Simulation summary

A C atom (in C2H6Al; bonded to 3 H and Al; C-Al 1.99 Å) of the adsorbed product of the step O-H* + AlMe3 → O-AlMe2* + CH4 on β-phase Ga$_2$O$_3$ (010) facet with a hydroxyl layer of 5.8 terminally bound and 5.8 bridge-bonded OH per nm² (adsorbed at a surface density of 0.73 × 10¹⁴ per cm²) was studied in r2SCAN+rVV10 (remark: the product may have lower forms), where its min. C-H bond distance equals 1.09 angstrom, its maximum bond distance r$_{max}$(C–H) equals 1.11 angstrom and its height above the topmost non-hydrogen atom of the adsorbate-free surface equals 0.6 angstrom.